Simulation summary

1. vacancy on the Ga site near the interface of Al₂O₃ and As-terminated In₀.₅Ga₀.₅As (001), 5.4 Å beneath the top (001) surface of In₀.₅Ga₀.₅As, As-terminated, in contact with Al₂O₃, interface 1: r2SCAN meta-GGA (remark: one site in one model; a metastable level in HSE06; the defect moves or rebonds away from this site; the same calculation in HSE06 missed its lab check) 0/-1 CTL relative to the In₀.₅Ga₀.₅As VBM 0.19 eV